Q: What does r2SCAN give for monoclinic Nd2AlGe2As4 (space group No. 12)?
A: The shear elastic modulus is 23 GPa and the Young's modulus of elasticity is 57 GPa.

Task: estimate the r²SCAN+U result for monoclinic Cr4Sn3Ge(PO4)8 (space group No. 8).
Answer: average volume per atom 12.0 Å³/atom